## surface-bound TaCl$_{5}$ on aluminum-terminated Al$_{3}$Ta(110)
rev-vdW-DF2 results
shortest bond from adsorbate Ta to surface Ta: 3.04 Å
shortest bond from adsorbate Ta to surface Al: 3.15 Å
shortest bond from adsorbate Cl to surface Al: 2.30 Å
longest Ta-Cl bond length within the adsorbate: 2.51 Å